Computed values

According to r2SCAN+rVV10, monoclinic BeCsAs [C2/m, monoclinic] has a volume per atom of 29 Å^3/atom.

According to r2SCAN+U, BaCuCrF7 [C2] has a formation energy per atom of -3.1 eV/atom.

At the r2SCAN with spin–orbit coupling level, monoclinic YAgLi2Br6 [C2, monoclinic] shows a hole-band spin splitting of 0.00 meV and a spin-splitting energy ΔE (CB) of 0.00 meV.

At the r2SCAN+rVV10 level, triclinic C6H3B3F9K3 [P-1, triclinic] shows a mean Bader charge on potassium atoms of 0.91 e, a mean Bader charge on boron atoms of 2.39 e, a mean Bader charge on carbon atoms of -0.36 e, a mean Bader charge on hydrogen atoms of 0.01 e and a mean Bader charge on fluorine atoms of -0.86 e.

According to r²SCAN, orthorhombic VRh2Ge [Pmmn, orthorhombic] has a mean Bader charge on rhodium atoms of -0.64 e, a mean Bader charge on vanadium atoms of 1.21 e and a mean Bader charge on germanium atoms of 0.08 e.

At the r2SCAN with spin–orbit coupling level, rhombohedral Sc3Li3SiS8 [R-3m, rhombohedral] shows a hole-band spin splitting of 0.00 meV, a valence-band spin-splitting strength αv of 0.00 eV Å, a spin-splitting energy ΔE (CB) of 0.00 meV and a spin-splitting coefficient α for conduction electrons of 0.00 eV Å.

At the r²SCAN level, rhombohedral Fe8NbY3 [R3m, rhombohedral] shows a saturation magnetisation μ_0M_s of 0.87 T and a spin polarization at the Fermi level of 7 %.

According to r2SCAN+U+rVV10, tetragonal VFr2Cl5 [P4/mmm, tetragonal] has an ab-plane effective electron mass of 26 m0 and an electron m* (∥ c) of 32 m0.